Simulation summary

DFT-PBE run on YScGa4Al2N8 in I-4m2 finished: electron effective mass m* = 0.23 m0
DFT-PBE run on Ba2ZrTiO6 in P4/mmm finished: average volume per atom = 14.2 A^3/atom
DFT-PBE run on SbBP2 in R3m finished: formation energy from the elements = 0.22 eV/atom
DFT-r2SCAN run on CoNi3Si8 in Pmmm, +0.75% biaxial strain in the (001) plane finished: unit-cell edge length a = 3.819 Å, b lattice parameter = 5.355 Å, lattice constant c = 7.548 Å, density ρ = 4.946 g cm⁻³, mean nearest-neighbour (NN) spacing = 2.305 Å, shortest bond length from Ni to its first coordination sphere = 2.310 Å
optB86b-vdW+U run on TiSe2O6 in P2_1/c, -0.8% biaxial strain in the (001) plane finished: calculated lowest direct band-gap energy E_dir = 2.898 eV
PET-OMat-S (machine-learned potential) run on BaSrGa4Te8 in C2, -0.75% uniaxial strain along [001] finished: average volume per atom = 35.1 A^3/atom
DFT-PBEsol run on Ga3AlP4 in P3m1 finished: average volume per atom = 20.2 A^3/atom
B3LYP run on wurtzite GaAs in P6_3mc finished: calculated lowest direct band-gap energy E_dir = 1.691 eV [expt.: GaAs (F-43m): band gap = 1.5 eV (300 K)]
DFT (LDA) run on AlSb in F-43m finished: calculated bandgap energy = 1.18 eV [expt.: band gap = 1.6 eV (300 K)]
DFT-PBE run on WS2, sheet finished: calculated lowest direct band-gap energy E_dir = 1.954 eV
GW (G0W0 from PBE) run on YNbO4 in Cmmm, at 7.5 GPa finished: calculated lowest direct band-gap energy E_dir = 3.769 eV [expt.: YNbO4 (C2/c) at ambient pressure: optical gap = 4.4 eV (luminescence excitation spectrum)]
DFT-PBEsol run on TaNbW2 in P2/m, -1% uniaxial strain along [100] finished: first-shell Ta bond distance (max.) = 2.783 Å, average transverse strain = 0.374 %